r2SCAN+rVV10 gives glassy Ge₄₇Se₅₃ (remark: a learned potential made the glass; its conductivities tend to be high) a k_min(300 K) in the Cahill-Pohl model of 0.35 W m-1 K-1, a glass-limit thermal conductivity from Cahill's formula for T ≫ Θ_D of 0.36 W m-1 K-1, a longitudinal acoustic velocity of 2.74 km/s and a transverse elastic wave velocity of 1.51 km/s. r2SCAN+rVV10 gives glassy Ta₀.₆₁Zr₀.₃₉O₂.₃₀₅ (remark: a learned potential made the glass) a k_min(300 K) in the Cahill-Pohl model of 0.84 W m-1 K-1, a glass-limit thermal conductivity from Cahill's formula for T ≫ Θ_D of 0.92 W m-1 K-1, a longitudinal acoustic velocity of 4.56 km/s and a transverse elastic wave velocity of 2.39 km/s. r2SCAN+rVV10 predicts that amorphous Al67Si18Bi15 oxide (remark: a learned potential made the glass) has a k_min(300 K) in the Cahill-Pohl model of 1.1 W m-1 K-1, a glass-limit thermal conductivity from Cahill's formula for T ≫ Θ_D of 1.3 W m-1 K-1, a longitudinal acoustic velocity of 5.86 km/s and a transverse elastic wave velocity of 3.25 km/s. r2SCAN+rVV10 predicts that glassy Ta₀.₆₃Si₀.₂₄La₀.₁₃O₂.₂₅ (remark: a learned potential made the glass) has a k_min(300 K) in the Cahill-Pohl model of 0.75 W m-1 K-1, a glass-limit thermal conductivity from Cahill's formula for T ≫ Θ_D of 0.81 W m-1 K-1, a longitudinal acoustic velocity of 3.94 km/s and a transverse elastic wave velocity of 2.23 km/s. r2SCAN+rVV10 gives amorphous In61Zn30Sn9 oxide (remark: a learned potential made the glass) a k_min(300 K) in the Cahill-Pohl model of 0.89 W m-1 K-1, a glass-limit thermal conductivity from Cahill's formula for T ≫ Θ_D of 0.99 W m-1 K-1, a longitudinal acoustic velocity of 4.94 km/s and a transverse elastic wave velocity of 2.44 km/s. r2SCAN+rVV10 gives amorphous In46Ga24Zn20Sn10 oxide (remark: a learned potential made the glass) a k_min(300 K) in the Cahill-Pohl model of 0.92 W m-1 K-1, a glass-limit thermal conductivity from Cahill's formula for T ≫ Θ_D of 1.0 W m-1 K-1, a longitudinal acoustic velocity of 5.01 km/s and a transverse elastic wave velocity of 2.53 km/s. r2SCAN+rVV10 gives amorphous In84Zn16 oxide (remark: a learned potential made the glass) a k_min(300 K) in the Cahill-Pohl model of 0.86 W m-1 K-1, a glass-limit thermal conductivity from Cahill's formula for T ≫ Θ_D of 0.95 W m-1 K-1, a longitudinal acoustic velocity of 4.84 km/s and a transverse elastic wave velocity of 2.39 km/s. r2SCAN+rVV10 predicts that amorphous In71Ga29 oxide (remark: a learned potential made the glass) has a k_min(300 K) in the Cahill-Pohl model of 0.91 W m-1 K-1, a glass-limit thermal conductivity from Cahill's formula for T ≫ Θ_D of 1.0 W m-1 K-1, a longitudinal acoustic velocity of 5.04 km/s and a transverse elastic wave velocity of 2.56 km/s. r2SCAN+rVV10 gives amorphous Al69Ge14Si9B8 oxide (remark: a learned potential made the glass) a k_min(300 K) in the Cahill-Pohl model of 1.3 W m-1 K-1, a glass-limit thermal conductivity from Cahill's formula for T ≫ Θ_D of 1.6 W m-1 K-1, a longitudinal acoustic velocity of 7.11 km/s and a transverse elastic wave velocity of 3.89 km/s. r2SCAN+rVV10 predicts that glassy Ga₁₉Se₁₉Si₁₁Te₅₁ (remark: a learned potential made the glass; its conductivities tend to be high) has a k_min(300 K) in the Cahill-Pohl model of 0.26 W m-1 K-1, a glass-limit thermal conductivity from Cahill's formula for T ≫ Θ_D of 0.26 W m-1 K-1, a longitudinal acoustic velocity of 2.31 km/s and a transverse elastic wave velocity of 1.30 km/s. r2SCAN+rVV10 predicts that amorphous Al68Ti19Ba13 oxide (remark: a learned potential made the glass) has a k_min(300 K) in the Cahill-Pohl model of 1.1 W m-1 K-1, a glass-limit thermal conductivity from Cahill's formula for T ≫ Θ_D of 1.3 W m-1 K-1, a longitudinal acoustic velocity of 6.25 km/s and a transverse elastic wave velocity of 3.38 km/s. r2SCAN+rVV10 gives glassy HfLuSiOxNy (Hf:Lu:Si = 50:39:11, O:N = 53:47) (remark: a learned potential made the glass) a k_min(300 K) in the Cahill-Pohl model of 0.86 W m-1 K-1, a glass-limit thermal conductivity from Cahill's formula for T ≫ Θ_D of 0.95 W m-1 K-1, a longitudinal acoustic velocity of 4.67 km/s and a transverse elastic wave velocity of 2.48 km/s.